First-principles data

* FeMn (010) [Pmma]: DFT (r2SCAN) surface energy 1.89 J/m^2
* Fe3Pd4 [C2/m]: DFT (r2SCAN) bulk modulus B 176 GPa
* C40 tantalum disilicide (22-43) [P6422]: DFT (r2SCAN) surface energy 2.23 J/m^2
* NiO10Te2V2 [P-1]: PBEsol+DMFT at 600 K, paramagnetic largest single-axis instantaneous local moment from dynamical mean-field theory 1.88 μ_B, largest screened local moment along one axis from paramagnetic DMFT 1.82 μ_B, paramagnetic bandgap Eg calculated with DMFT 2.08 eV